DFT results

Zr8AlGa [P4/m] / DFT-PBEsol / density of states within about 0.2 eV of the Fermi energy: 1.217 states/eV per atom
SrZn3Al [I4mm] / DFT-HSE06 / lowest zone-center optical phonon frequency (negative if imaginary): 71.01 cm^-1
Ca2MgS3 [P-3m1] / DFT-PBEsol / bulk elastic modulus: 67 GPa
MgGeSb₂O₈ [C2/m] / r2SCAN+D3(BJ)-ATM / total (electronic + ionic) dielectric constant: 12
GeSi₄C₅ [I4̄m2] / mBEEF / atomic volume: 11 Å3/atom
RbRaF6 [Pm-3] / DFT-r2SCAN / density of states within about 0.2 eV of the Fermi energy: 1.355 states/eV per atom
GaZnTi [P6̄m2] / HSEsol / lowest zone-center optical phonon frequency (negative if imaginary): 83.33 cm^-1
CaCdTe₂ [P4/mmm] / PET-OMAD-S (machine-learned potential) / formation energy: -0.9 eV/atom
InGaAsBi [P3m1] / DFT-PBEsol / lowest zone-center optical phonon frequency (negative if imaginary): 29.75 cm^-1
PbZn4Se2Te3 [R3m], on the lattice of CdZn4Se2Te3 / DFT-HSE06 / calculated VBM–CBM gap: 1.6 eV
MnCuAgSiTe₄ [I4̄] / DFT-HSE06 / magnetic moment per atom: 0.6 μB per atom
BeZn4SeTe4 [Imm2], +1.5% biaxial strain in the (001) plane / DFT-HSE06 / calculated direct gap Eg,dir: 2.343 eV